* methyl-terminated OSG (SiCOH) with Me/Si = 1.0 (Si$_{22}$C$_{22}$O$_{33}$H$_{66}$ cell), reaction Si-O + H2 → Si-H + H-O of one molecule with one Si-O bond, one typical bond, r = 1.63 Å, θ(Si–O–Si) = 133°, nearest neighbors of attacked Si: 3 O and 1 C, of leaving O: 2 Si: rev-vdW-DF2 on r2SCAN+rVV10 geometries (remark: the same calculation in r2SCAN+rVV10 missed its lab check on reaction energies; the glass is a bond-switching model) product-state energy with the free molecule plus empty glass as the zero of energy (negative = more stable) 1.14 eV
* SiHN(C(CH$_3$)(NCH$_3$))(CH$_3$)* → SiN(C(CH$_3$)(NCH$_3$))(CH$_3$)* + H* on the Ru(0001) surface: rev-vdW-DF2 (remark: not checked against measurements) reaction energy for separately adsorbed reactants and products -0.16 eV
* hydroxylated ZrO$_2$($\bar{1}$11) in the monoclinic phase, with 4.5 bridging OH/nm², reaction Hf(MeCp)2Me2 → Hf(MeCp)2Me* + Me* (Hf(MeCp)2Me2 = dimethylbis(methylcyclopentadienyl)hafnium), 1.33 nm² supercell: ωB97M-V//r2SCAN+rVV10 (remark: not checked against measurements) reaction energy from the separated reactants to the adsorbed products, with the surface annealed -1.51 eV
* N(CH$_3$)$_2$(ads) → CH$_3$NCH$_2$(ads) + H(ads) on Si-terminated NiSi$_2$(111): RPBE//rev-vdW-DF2 (remark: not checked against measurements) reaction energy for separately adsorbed reactants and products 0.62 eV